DFT results

gas-phase reaction HfI4 + Si(OH)(OSiH3)3 → Hf(OH)I3 + SiI(OSiH3)3, second reactant: a molecular model of a lone silanol; surface modeled: silica | ωB97X-D3(BJ) | Hf-O distance (new bond in the first product): 1.88 Å | Hf-O Mayer bond order (new bond in the first product): 1.18 | Hirshfeld charge on the Hf in the first product: 0.53 e | Si-I distance (new bond in the second product): 2.43 Å | Si-I Mayer bond order (new bond in the second product): 1.07 | Hirshfeld charge on the Si at the reaction site in the second product: 0.53 e
free-standing puckered SnSe ML with In at one Sn site | r2SCAN+rVV10 (remark: a lower bound, as the guest's own compounds aren't counted; not checked against measurements) | formation energy when neutral (Sn-rich, with In from solid In): 0.27 eV | formation energy when neutral (Se-rich, with In from solid In): -0.38 eV
monoclinic HfO2 (P21/c), Si on Hf's site, charge -1, spin 1/2, about C1 symmetry, nucleus: Si with 3 O at 1.67 to 1.70 Å, part of the defect and with the most spin | DFT-HSE06 (remark: the isotropic part lacks core polarization) | principal ²⁹Si hyperfine value (smallest in size): -1689 MHz | principal ²⁹Si hyperfine value (middle in size): -1690 MHz | principal ²⁹Si hyperfine value (largest in size): -1870 MHz
polar orthorhombic (Pca21) Hf0.5Zr0.5O2 with Be on 3.12% of the cation sites and compensating vacancies on 1.56% of the O sites, (001) film at +2% biaxial strain, one quasi-random Zr16Hf15BeO63 cell | r2SCAN+rVV10 | mean Bader charge of Be: 1.76 e | mean Bader charge of Hf: 2.73 e | mean Bader charge of Zr: 2.69 e | mean Bader charge of O: -1.36 e
B/P co-doped amorphous silica (3 B and 2 P per 14 Si, Si$_{28}$B$_{6}$P$_{4}$O$_{75}$ supercell), reaction Si-O + H2 → Si-H + H-O of one molecule with one Si-O bond, local geometry of one site selected for a low transition state: Si–O 1.6 Å, Si–O–Si 149°, 4 O nearest neighbours at the attacked Si, 2 Si at the leaving O | r2SCAN+rVV10 (remark: this method missed its lab check on reaction energies; the glass is a bond-switching model) | free energy of reaction (each gas at 1 bar, 25 °C): 1.49 eV | free energy of reaction (each gas at 1 bar, 400 °C): 1.97 eV | free energy of reaction (each gas at 1 bar, 900 °C): 2.63 eV
gas-phase electron-impact dissociative ionization e + NbF$_{5}$(OH$_{2}$) → NbF$_{4}$(OH$_{2}$)⁺ + F + 2e | ωB97M-V//ωB97X-D3(BJ) (remark: not checked against measurements) | thermochemical threshold energy at 0 K: 12.68 eV
amorphous InGaZnO$_{4}$, O atom (bonded to 1 Ga and 2 Zn; 3.16 Å from the defect) at an O vacancy (charge +2; the missing O was bonded to 1 In, 1 Ga and 1 Zn; nearest metals In at 1.7 Å, Zn at 2.1 Å, Zn at 3.0 Å, Ga at 3.1 Å and Ga at 3.4 Å) | HSE06 on r2SCAN geometries (remark: such values missed their lab check; a learned potential made the glass; includes a lasting rearrangement of the glass) | quadrupole coupling C_Q of ¹⁷O: 5.08 MHz
adsorbate-free Ru (0001) facet, O atom (bonded to C, and to Ru of the surface; accepting an H bond from O) of intact adsorbed hexafluoroacetylacetone (enol), adsorbate coverage of 0.99 per nm² | r2SCAN ΔSCF on r2SCAN+rVV10 geometries (remark: its lab check passed, but had no case like this) | core-level O 1s binding energy (from the Fermi level, calibrated to one measured line): 530.46 eV
atomic hydrogen on the bare Cu(111) surface, 1.14 adsorbates per nm² | r2SCAN+rVV10 | deformation energy of the surface: 0.02 eV | interaction energy of the deformed adsorbate and surface: -2.71 eV | nonlocal dispersion term of the adsorption energy: -0.03 eV | zero-point energy change on adsorption: 0.17 eV | highest harmonic wavenumber of the adsorbate: 1077 cm-1
gas-phase dissociation Ta(NtBu)(NMe2)⁻ → Ta(NtBu) + NMe2⁻ | ωB97M-V//ωB97X-D3(BJ) (remark: not checked against measurements) | dissociation energy at 0 K: 3.86 eV
the reaction CH2CH(CH)O* → CH2CH(C)O* + H* on Mo(321) | r2SCAN+rVV10//rev-vdW-DF2 (remark: the same calculation in rev-vdW-DF2 missed its lab check) | activation barrier from the adsorbed reactant: 0.29 eV
beta-Si3N4 (P63/m), P on N's site, charge +1, spin 1/2, on the N site with 3 Si at a mean 1.73 Å, about C3h symmetry | PBEsol on HSE06 geometries (remark: this charge is never the stable one) | net spin on all the N atoms: 0.37 electrons | net spin on all the P atoms: 0.57 electrons | net spin on all the Si atoms: 0.06 electrons
3C-SiC (F-43m) with N on 3.12% of the C sites (1.5×10²¹ cm⁻³), periodic array of neutral dopants, at the undoped r2SCAN lattice, no spin-orbit coupling | LAK on r2SCAN geometries (remark: not checked against measurements) | Fermi level above the conduction band edge (undoped host with as many electrons in rigid bands): 0.627 eV | density of states at the Fermi level (undoped host with as many electrons in rigid bands): 4e+21 per eV per cm³
hexagonal La2O3 (P-3m1), vacancy of O, charge -2, spin 1, on the O site with 4 La at a mean 2.39 Å, about C3v symmetry, nucleus: O with 4 La at 2.31 to 2.44 Å, 2.42 Å from the atom with the most spin, mean of 3 alike | DFT-HSE06 | isotropic ¹⁷O hyperfine coupling a: -1.53 MHz | axial ¹⁷O hyperfine coupling b (A∥ = a + 2b): -1.74 MHz | quadrupole coupling eQVzz/h of ¹⁷O: 1.21 MHz | field-gradient asymmetry η: 0.72 | net spin on the atom (in its Voronoi cell): 0.134 electrons | net p spin on the atom (in its PAW sphere): 0.022 electrons
CH$_{2}$NC* → CHNC* + H* on Rh(111) | rev-vdW-DF2 (remark: this method missed its lab check) | activation barrier from the adsorbed reactant: 0.70 eV
amorphous organosilicate dielectric (SiCOH) containing one -CH3 group per silicon atom (simulated as Si$_{22}$C$_{22}$O$_{33}$H$_{66}$), reaction Si-CH3 + HF → Si-F + CH4 of one molecule with one Si-CH3 bond, scission of a representative 1.84 Å bond, with 3 O and 1 C around the attacked silicon and 3 H and 1 Si around the leaving carbon, whose other bonds lie 110°, 111° and 112° from it | r2SCAN on r2SCAN+rVV10 geometries (remark: the same calculation in r2SCAN+rVV10 missed its lab check on reaction energies; the glass is a bond-switching model) | reaction energy (from the free gas and the empty glass, with the by-product removed to the gas, negative if favourable): -1.74 eV